First-principles data

Formula, System, Theory, Remark, Transition-state energy (relative to the separated reactants) [eV], Activation barrier (from the adsorbed state) [eV], Reaction energy (from the separated reactants to the adsorbed products) [eV], Reaction energy (from the separated reactants to the separated products) [eV]
a-Si3N4 with an areal density of 4.3 per nm² for NH2 and 4.3 per nm² for NH, "reaction [C5H7O2]* + WCl5 → Cl* + [C5H7O2]WCl4 at a full inhibitor layer of acetylacetone (enol) (bound by Hacac + NH2* → C5H7O2* + NH3; 3.4 per nm²), less one molecule per cell,, 1.16 nm² periodic slab model", r²SCAN+rVV10, not checked against measurements; its edge-sharing tetrahedra may be unusually reactive; one patch of a glass that a learned potential made; the slab has a lower form, 1.81, 3.53, -0.31, -1.02